First-principles data

crystal	system	theory	remark	log10 of the binding constant at 25 °C
the aqueous equilibrium [Fe(H2O)6]³⁺ + C2H2N3⁻ ⇌ [Fe(C2H3N3)(OH)(H2O)4]²⁺ + H2O	ligand, in any protonation state: 1,2,3-triazole	PBE0-D3(BJ)/SMD//B3LYP-D4 with 12 explicit outer waters	the same calculation in ωB97M-V/SMD missed its lab check; the method's mean absolute error on like measurements is 2.2 log units	6.3
stepwise complex formation equilibrium [CoCl2(H2O)4] + Cl⁻ ⇌ [CoCl3(H2O)3]⁻ + H2O in aqueous medium	-	PBE0-D3(BJ)/SMD//B3LYP-D4 with no outer waters	the same calculation in ωB97M-V/SMD missed its lab check; the method's mean absolute error on like measurements is 8.8 log units	4.8
aqueous ligand exchange [TiCl(H2O)5]²⁺ + Cl⁻ → [TiCl2(H2O)4]⁺ + H2O	-	PBE0-D3(BJ)/SMD//B3LYP-D4 with no outer waters	the same calculation in ωB97M-V/SMD missed its lab check; the method's mean absolute error on like measurements is 8.8 log units	7.7
aqueous equilibrium [GaCl5]²⁻ + Cl⁻ ⇌ [GaCl6]³⁻	-	r²SCAN-D4/SMD//B3LYP-D4 with no outer waters	the same calculation in ωB97M-V/SMD missed its lab check; the method's mean absolute error on like measurements is 8.8 log units	-9.5